Ta2MoN3 (11-20) surface (P-6m2, no. 187), 8.7 Å film / HSE06 / work function 4.65 eV